Simulation summary

HSE06 predicts that Li-site Fe in α-AlLi5O4 (Wyck. 8c, x/a = 0.17, y/b = 0.62, z/c = 0.61) has a transition level above valence band (+2/+1) of 1.59 eV, a transition level below conduction band (+2/+1) of 5.04 eV, a transition level above valence band (+1/0) of 4.76 eV, a transition level below conduction band (+1/0) of 1.87 eV, a transition level above valence band (0/-1) of 6.28 eV and a transition level below conduction band (0/-1) of 0.35 eV. r2SCAN+rVV10 with HSE06 band edges gives Zn-site Li in CdTe2Zn (Cm) (2a site, fractional coordinates 0.49, 0, 0.49, growth limit where the defect forms most readily) a formation energy with Fermi level in mid gap of -0.15 eV. r2SCAN gives a random mixed crystal of V0.5Lu0.5B2 (P6/mmm) a volume of 9 Å³ per atom. r2SCAN with HSE06 band edges predicts that Li-site Eu in Br4Li2Mg (Cmmm) (defect formation energy minimized over growth conditions) has a formation energy with Fermi level at valence band top (charge +2) of -4.18 eV, a formation energy with Fermi level at valence band top (charge +1) of -3.00 eV, a formation energy with Fermi level at valence band top (charge 0) of 2.27 eV, a formation energy with Fermi level at valence band top (charge -1) of 7.70 eV, a formation energy with Fermi level at valence band top (charge -2) of 13.59 eV and a formation energy with Fermi level at valence band top (charge -3) of 19.94 eV. HSE06 predicts that C14H11O4Rb (C2/c) has a computed layer band gap of 4.53 eV. r2SCAN gives the (110) surface of Mg2Rh3Zn (Cmmm) (ending in half a plane of Rh over Mg, Rh and Zn) an outer atoms move out from slab middle (Rh) of -0.33 Å. r2SCAN with HSE06 band edges predicts that the S self-interstitial in Mg5SSe4 (Immm) has a unpaired electrons (charge +1) of 1 and a unpaired electrons (charge 0) of 0.00. HSE06 gives the t-Te(11-20) surface (top layer 2 Te, then Te, from the bulk band edges) an ionization potential of 4.8 eV. When Te (P3121) is measured, the ionisation energy is 4.9 eV (photoemission threshold). HSE06 gives the O self-interstitial in B2Ba2MgO6 (R-3m) (remark: further charges may be stable) a transition level above valence band (0/-2) of 2.12 eV and a transition level below conduction band (0/-2) of 4.49 eV. r2SCAN with HSE06 band edges gives Fe on Zn's site in CuZn2GaS4 (I-42m) (in the growth that favours it most) (remark: further charges may be stable) a formation energy with Fermi level at valence band top (charge +1) of -0.60 eV, a formation energy with Fermi level at valence band top (charge 0) of 0.12 eV and a formation energy with Fermi level at valence band top (charge -1) of 2.30 eV. r2SCAN+rVV10 predicts that the AgBa8N2(001) surface (C2/m) (top layer 3 Ba, then Ba) has a work function of 2.4 eV. HSE06 gives the BaCu2Te2(001) surface (Pnma) (top layer CuTe, then Cu, from the bulk band edges) an electron affinity of 3.5 eV. r2SCAN+rVV10 predicts that the C36H34N2NiO6(01-1) surface (P-1) (top layer H, then H (out of C2OH), H, CH, H, H (out of CH2), C2H (out of C3H2), C (out of CN), N (out of CN), CH (out of C3H2), CH (out of CH2), H, C, C2O (out of C2OH) and 3 H) has an outer atoms move out from slab middle (H) of -2.25 Å. r2SCAN with HSE06 band edges gives Sc-site Cr in zircon-type O4ScV a zero phonon line (electron capture at charge +1) of 2.86 eV, a relaxation energy (electron capture at charge +1) of 0.76 eV, a mean phonon energy (electron capture at charge +1) of 87 meV, a lower bound on the Huang Rhys factor (electron capture at charge +1) of 8.8, a classical barrier to nonradiative capture (electron capture at charge +1) of 1.45 eV and an emission peak if radiative (electron capture at charge +1) of 2.10 eV. HSE06 predicts that S on O's site in ZnSeO3 (Pnma) (site 8d at 0.19 0.08 0.37) (remark: further charges may be stable) has a transition level above valence band (0/-4) of 4.02 eV and a transition level below conduction band (0/-4) of 1.16 eV. r2SCAN predicts that the Ba3In4Mg7(010) surface (C2/m) (top layer Ba3In4Mg7, then Ba3In4Mg7) has a surface energy of 0.7 J/m².